DFT results

compound & functional & remark & V-Br distance (centre to ligand) [Å] & intrinsic atomic orbital charge on the central V [e] & Bader charge on the central V [e] & distance between the two central atoms [Å] \\
\hline
gaseous [VBr4]2 & PBE0-D3(BJ) & a ground state's spin is unsure & 2.273 & 1.03 & 1.70 & 4.999 \\